- the gas-phase dissociative electron attachment e⁻ + AlMe2(acac) → AlMe(acac)⁻ + CH3, acac: acetylacetonato: B2GP-PLYP-D3(BJ)//ωB97X-D3(BJ) (remark: not checked against measurements; a ground state's spin is unsure) thermodynamic energy threshold E<sub>thr</sub> at 0 K 3.00 eV